LaPb3 on O-terminated diamond(001) was studied in r2SCAN with HSE06 band edges (remark: this method failed its lab check), where its electron injection barrier equals 4.75 eV and its hole injection barrier equals 0.55 eV.
V3Sb/BAs(001) was studied in r2SCAN with HSE06 band edges (remark: this method failed its lab check), where its electron injection barrier equals 1.11 eV and its hole injection barrier equals 0.65 eV.